{"formula": "garnet phosphor {Lu12}[Sc8](Al12)O48 activated with cerium", "xc": "VASP (LDA)", "emission energy [eV]": 2.642, "vibrational width at 300 K [meV]": 206}
{"formula": "garnet phosphor {Ca6Lu6}[Al5Zr3](Al9Si3)O48 activated with cerium", "xc": "VASP (PBE)", "emission energy [eV]": 2.598, "vibrational width at 300 K [meV]": 214}
{"formula": "garnet phosphor {Y6Ca4Lu2}[Al4Hf4](Al12)O48 activated with cerium", "xc": "ΔSCF with PBEsol", "emission energy [eV]": 2.539}